| Crystal | Symmetry | System | Method | Theoretical energy gap [eV] |
|---|---|---|---|---|
| AlGa₄Ir | I4/mcm, tetragonal | - | HSE06 | 0.0 |
| Rh₈Ir(001) slab | I4/mmm, tetragonal | 3.8 Å thick | PBEsol+DMFT | 0.0 |
| YSi₂ | - | (10-11) surface slab, ca. 8 Å thick | r2SCAN | 0.0 |
| SnGe4S3Te2 | R3m | (11-20) surface, 6.0 Å film | HSE06 | 0.8 |
| BiInO₂(11-20) slab | R-3m, rhombohedral | 8.4 Å thick | HISS | 0.0 |
| BiInAg | Immm, orthorhombic | - | vdW-DF3-opt1 | 0.0 |
| Cu₂Sr₃BaAs₂O₂ | Pm, monoclinic | - | HSE06 | 1.3 |
| CuAu₅ | - | (100) surface slab, thickness ≈ 10 Å, Pd substituted for the outermost Au | HSE06 | 0.0 |
| RuLaGe(100) slab | P4/nmm, tetragonal | 4.3 Å thick | LDA | 0.0 |
| Al₂GaAs₃(100) slab | Pmn2₁, orthorhombic | 12.1 Å thick | PBEsol | 0.9 |
| AlCo₂Ir(110) slab | P4/mmm, tetragonal | 5.5 Å thick | HSE06 | 0.0 |
| Hf₂S₂TeSe | - | ultrathin sheet | HSE06 | 1.1 |